Simulation summary

crystal & space group & case & method & V/N [Å³ per atom] \\
\hline
Hf2LaKO6 & P4/mmm & pressurized to 1.5 GPa & DFT (PBEsol) & 13.5 \\
PbSi2N4 & P2_1/m & - & DFT (PBEsol) & 13.0 \\